Calculated properties

[r²SCAN] SrSiVBiO8 (P3, trigonal) (remark: doubtful: the cell and its end members may not have kept one structure): alloy formation enthalpy from the P-3 parent compounds SrSiV2O8 and SrSiBi2O8 = 33.79 meV atom⁻¹